DFT results

[DFT (PBE)] Al2Ga2InSb5(11-20) surface in R3m, No. 160, 4.5 Å thick layer: ionization potential = 4.94 eV
[r2SCAN meta-GGA] AlMoTiC(11-20) surface in P-3m1, No. 164, 4.5 Å thick layer: calculated Eg = 0.00 eV
[r2SCAN meta-GGA] LiMoC2 in R-3m, (11-20) surface, 4.6 Å film: work function φ = 4.75 eV
[HSE06 hybrid DFT] zincblende BP(110) surface, 12.8 Å thick layer: ionization potential = 5.98 eV